[r2SCAN meta-GGA] TiAl [P4/mmm], He_i, He partial pressure 1 bar, compound phases not considered (remark: not checked against measurements; run without spin, though r2SCAN would give the crystal moments): log₁₀ ceq (dissolved He atoms per host atom, T = 100 °C) = -54.9, log₁₀ ceq (dissolved He atoms per host atom, T = 400 °C) = -33.1, log₁₀ ceq (dissolved He atoms per host atom, T = 800 °C) = -23.0